Computed values

hafnium zirconate (HfZrO₄) (Pc, monoclinic), titanium–yttrium defect pair (TiHf–YZr), polar orthorhombic phase, Hf and Zr in alternate (001) planes, charge -1, atom: Y with 8 O at 2.18 to 3.04 Å, part of the defect by r2SCAN ΔSCF (remark: such values missed their lab check, which had only other elements) => Y 3d binding energy minus that of yttrium substituting for hafnium in charge state -1 0.14 eV, initial-state component of the Y 3d XPS chemical shift, referenced to yttrium substituting for hafnium in the -1 charge state 0.16 eV, final-state screening term in ΔEB(Y 3d) relative to Y_Hf(q = -1) -0.02 eV